Computed values

Calculations on monoclinic Tl2Ca2USe6 (space group #12) with r²SCAN+rVV10 yield a shortest U–Se bond length of 2.69 Å, a shortest Ca–Se bond length of 2.94 Å and a shortest Tl–Se bond length of 3.20 Å.
With r2SCAN, we obtain for orthorhombic SrAg3In3 (space group #59) a shortest Ag–In bond length of 2.78 Å and a shortest Sr–Ag bond length of 3.43 Å.